## HfPtPb in Cmcm
r2SCAN+rVV10 results
volumetric mass density: 13.64 g/cc
signed distance to the hull of all other phases (positive above): 249 meV/atom
cohesive energy (E_coh): 5.86 eV/atom
density of states at the Fermi level: 0.54 per eV per atom

## ScIn(AsO4)2 in P21/c
DFT (r2SCAN) results
volumetric mass density: 4.58 g/cc
signed distance to the hull of all other phases (positive above): 23 meV/atom
cohesive energy (E_coh): 4.92 eV/atom

## phosphoryl nitride in P2221
DFT (r2SCAN) results
volumetric mass density: 2.67 g/cc
signed distance to the hull of all other phases (positive above): 9 meV/atom
cohesive energy (E_coh): 4.95 eV/atom

## PtGaSi in F-43m
DFT (r2SCAN) results
volumetric mass density: 9.74 g/cc
signed distance to the hull of all other phases (positive above): 26 meV/atom
cohesive energy (E_coh): 4.94 eV/atom
density of states at the Fermi level: 0.34 per eV per atom

## Hf2RhAu in P4/nmm
DFT (r2SCAN) results
volumetric mass density: 14.92 g/cc
signed distance to the hull of all other phases (positive above): 107 meV/atom
cohesive energy (E_coh): 6.06 eV/atom
density of states at the Fermi level: 0.44 per eV per atom

## PdTl in Pm-3m
r2SCAN+rVV10 results
volumetric mass density: 13.82 g/cc
signed distance to the hull of all other phases (positive above): 65 meV/atom
cohesive energy (E_coh): 3.57 eV/atom
density of states at the Fermi level: 0.29 per eV per atom

## anhydrous lithium hydroxide in P4/nmm
r2SCAN+rVV10 results
volumetric mass density: 1.56 g/cc
signed distance to the hull of all other phases (positive above): 7 meV/atom
cohesive energy (E_coh): 3.93 eV/atom
observed: density 1.46 g/cm³ (293 K), cohesive energy 1111.1 kJ/mol (standard enthalpy of atomisation at 298 K)

## K2Zr3Se6 in C2/m, no spin
DFT (PBE) results
volumetric mass density: 4.48 g/cc
cohesive energy (E_coh): 4.69 eV/atom
density of states at the Fermi level: 0.41 per eV per atom

## LaBiUO6 in P3m1
DFT (r2SCAN) results
volumetric mass density: 8.84 g/cc
signed distance to the hull of all other phases (positive above): 3 meV/atom
cohesive energy (E_coh): 6.14 eV/atom

## RhGeAs in P21/c
DFT (r2SCAN) results
volumetric mass density: 8.20 g/cc
cohesive energy (E_coh): 4.49 eV/atom
density of states at the Fermi level: 0.255 per eV per atom

## BaLu2NiO5 in P4/mbm
DFT (r2SCAN) results
volumetric mass density: 9.16 g/cc
signed distance to the hull of all other phases (positive above): 29 meV/atom
cohesive energy (E_coh): 6.32 eV/atom

## HfAu2 in I4/mmm
r2SCAN+rVV10 results
volumetric mass density: 17.50 g/cc
cohesive energy (E_coh): 5.38 eV/atom
density of states at the Fermi level: 0.36 per eV per atom

## W2NiB2 in Immm
DFT (r2SCAN) results
volumetric mass density: 14.54 g/cc
signed distance to the hull of all other phases (positive above): -36 meV/atom
cohesive energy (E_coh): 7.05 eV/atom
density of states at the Fermi level: 0.29 per eV per atom

## LaZr2W3Os3 in P-3m1
DFT (r2SCAN) results
volumetric mass density: 14.43 g/cc
cohesive energy (E_coh): 7.19 eV/atom
density of states at the Fermi level: 0.844 per eV per atom

## Nd2AuSi3 in Imm2
DFT (r2SCAN) results
volumetric mass density: 7.43 g/cc
signed distance to the hull of all other phases (positive above): -23 meV/atom
density of states at the Fermi level: 0.36 per eV per atom

## TbNiAl in P-62m
DFT (r2SCAN) results
volumetric mass density: 7.51 g/cc
signed distance to the hull of all other phases (positive above): 6 meV/atom
density of states at the Fermi level: 0.75 per eV per atom

## Li3BiO3 in P-3
r2SCAN+D4 results
volumetric mass density: 4.83 g/cc

## TiSi2N4 in P-3m1
r2SCAN+rVV10 results
volumetric mass density: 3.73 g/cc
cohesive energy (E_coh): 6.21 eV/atom

## KPtGe2As in I4mm
r2SCAN+rVV10 results
volumetric mass density: 7.30 g/cc
cohesive energy (E_coh): 4.03 eV/atom
density of states at the Fermi level: 0.38 per eV per atom

## Li2Pt in P6/mmm
DFT (PBE) results
volumetric mass density: 8.49 g/cc
signed distance to the hull of all other phases (positive above): -59 meV/atom
cohesive energy (E_coh): 3.46 eV/atom
density of states at the Fermi level: 0.24 per eV per atom

## Cs2LiAl3F12 in R-3m
DFT (r2SCAN) results
volumetric mass density: 3.94 g/cc
signed distance to the hull of all other phases (positive above): -26 meV/atom
cohesive energy (E_coh): 5.03 eV/atom

## PtBe in Pm-3m
DFT (PBE) results
volumetric mass density: 14.70 g/cc
cohesive energy (E_coh): 5.37 eV/atom
density of states at the Fermi level: 0.45 per eV per atom

## NbNi2Pt6 in P-31m
DFT (PBE) results
volumetric mass density: 17.14 g/cc
signed distance to the hull of all other phases (positive above): 52 meV/atom
cohesive energy (E_coh): 5.83 eV/atom
density of states at the Fermi level: 0.80 per eV per atom

## Sm3Sc3Pd2Pt in P-62m
DFT (r2SCAN) results
volumetric mass density: 7.83 g/cc
signed distance to the hull of all other phases (positive above): 35 meV/atom
density of states at the Fermi level: 1.06 per eV per atom

## CoTiTe in F-43m
r2SCAN+rVV10 results
volumetric mass density: 7.73 g/cc
cohesive energy (E_coh): 4.51 eV/atom
density of states at the Fermi level: 1.15 per eV per atom

## Hg3Te2Cl2 in I213
r2SCAN+rVV10 results
volumetric mass density: 7.63 g/cc
signed distance to the hull of all other phases (positive above): -59 meV/atom
cohesive energy (E_coh): 1.96 eV/atom
observed: density 7.12 g/cm³ (powder)

## AcSnI in P-3m1
r2SCAN+rVV10 results
volumetric mass density: 6.58 g/cc
signed distance to the hull of all other phases (positive above): 106 meV/atom
cohesive energy (E_coh): 4.08 eV/atom
density of states at the Fermi level: 0.34 per eV per atom

## Zn(OH)2 in P212121
DFT (r2SCAN) results
volumetric mass density: 3.18 g/cc
signed distance to the hull of all other phases (positive above): 1 meV/atom
cohesive energy (E_coh): 3.65 eV/atom
observed: density 3.082 g/cm³

## aluminum orthotantalate in Cmmm
r2SCAN+rVV10 results
volumetric mass density: 7.34 g/cc
signed distance to the hull of all other phases (positive above): 60 meV/atom
cohesive energy (E_coh): 7.12 eV/atom
observed: AlTaO4 (alumotantite, Pbcn): density 7.47 g/cm³

## KYTiO4 in Pnma
DFT (r2SCAN) results
volumetric mass density: 3.64 g/cc
signed distance to the hull of all other phases (positive above): 51 meV/atom
cohesive energy (E_coh): 6.23 eV/atom

## Ba2MgSn2 in Cmcm
DFT (r2SCAN) results
volumetric mass density: 4.95 g/cc
signed distance to the hull of all other phases (positive above): 14 meV/atom
cohesive energy (E_coh): 3.21 eV/atom
density of states at the Fermi level: 0.17 per eV per atom

## PdAsTe in P213
DFT (r2SCAN) results
volumetric mass density: 7.94 g/cc
signed distance to the hull of all other phases (positive above): 33 meV/atom
cohesive energy (E_coh): 3.39 eV/atom
density of states at the Fermi level: 0.50 per eV per atom